Calculated properties

MgCsBr3 (P6_3/mmc) | DFT-LDA (remark: doubtful: it includes the strain energy of another functional's geometry) | heat of formation -1.94 eV atom⁻¹
V2Te3, Te-site Bi (site 1 of 3) in a sheet, dopant: Bi, 8.33% | BEEF-vdW | density of electronic states g(E) within roughly 0.4 eV on either side of the Fermi level 0.613 states/eV per atom
Ta2WSe2Te4 (P3m1), neutral Ta-on-Te antisite (site 3 of 4), 36-atom cell | r2SCAN+rVV10 (remark: doubtful: the cells may differ in a second way, such as a distortion that only some of them made, so their differences needn't come from the stated change) | density of electronic states g(E) within roughly 0.4 eV on either side of the Fermi level 0.427 states/eV per atom
In3ZrHf3(0001) slab (P6_3/m), 12.5 Å thin film | HSE06 hybrid DFT | density of electronic states g(E) within roughly 0.2 eV on either side of the Fermi level 0.569 states/eV per atom
TiTa3C4 (I4/mmm) | TM | density of electronic states g(E) within roughly 0.2 eV on either side of the Fermi level 0.308 states/eV per atom
Mo2NbTa (P4/mmm), Mo-site W, dopant: W, 25% | HSE06 hybrid DFT | density of electronic states g(E) within roughly 0.4 eV on either side of the Fermi level 0.615 states/eV per atom
InGaS2Se (Cm), (010) surface, 5.7 Å film | r2SCAN meta-GGA | ionization potential (IP) 6.15 eV
NiSc2La (P4/mmm) | HSE06 hybrid DFT | density of electronic states g(E) within roughly 0.2 eV on either side of the Fermi level 0.889 states/eV per atom | mean carrier speed at the Fermi energy 4.025 10⁵ m/s
InAgMgCaSe4 (I-4) | TPSSh | mean atomic volume 29.7 Å^3/atom
elpasolite InNaRb2F6, neutral interstitial F, periodic cell with 30 atoms | r2SCAN meta-GGA | net magnetic moment of the simulation cell (spin only) 1 μ_B | maximum local spin moment 0.478 μ_B
SnRb2As2 (Ibam), As-site P, 1/12 substitution | HSE06 hybrid DFT | substitution energy 0.20 eV
CdAgLaP2 (P3m1), Ag-site Ni, 1/9 substitution | r2SCAN meta-GGA | substitution energy 0.38 eV